compound  space group  case  method  result
BaIrTe3  Pnma  (001) surface  DFT (r2SCAN)  surface energy 0.45 J/m²
HfThO4  No. 13  -  DFT (r2SCAN)  formation energy -3.97 eV per atom
InPbGe4N7(11-20) surface  No. 159  -  DFT (r2SCAN)  surface energy 1.46 J/m²
ScAlZr2N2  P63/mmc  (10-10) surface  DFT (r2SCAN)  work function 3.39 eV
Ti2Ga2O7  No. 15  -  hybrid DFT (HSE06)  calculated band gap 5.04 eV
CdSr2S3  No. 10  -  r2SCAN+rVV10  binding energy of a hydrogen-like donor 55.1 meV; orbital radius of a hydrogen-like donor 13.0 Å; static permittivity that screens a point charge 10.1
NiCa2Si3(001) surface  No. 70  non-spin-polarized  DFT-PBEsol  surface energy 1.23 J/m²
Ni3Se4O15  No. 15  -  r2SCAN+U+rVV10  density 4.34 g/cm³; energy above competing phases 46 meV/atom
LaCaAsTe  No. 131  -  r2SCAN+rVV10  magnetic moment 0.00 μB per atom
ordered Ge0.125Si0.875  No. 215  start: r²SCAN  G0W0 from r2SCAN  least direct gap by G0W0 from r2SCAN 1.12 eV; excess of the least direct gap over the band gap by G0W0 from r2SCAN 0.00 eV
AgAl2  Fm-3m  (110) surface  DFT (r2SCAN)  work function 4.56 eV
BaPd3O7  R-3  -  r2SCAN+rVV10  formation energy -1.01 eV per atom
Al2Hf2O7  Fd-3m  -  DFT-PBEsol  magnetic moment 0.00 μB per atom
Cu9Na  No. 147  -  r2SCAN+rVV10  magnetic moment 0.00 μB per atom
Bi3RhLa6Se2  No. 12  -  DFT (r2SCAN)  density 7.31 g/cm³; energy above competing phases 68 meV/atom; cohesive energy 4.89 eV/atom; states at Fermi level 0.40 per eV per atom
Zr3Te2  No. 139  -  rev-vdW-DF2  formation energy -0.74 eV per atom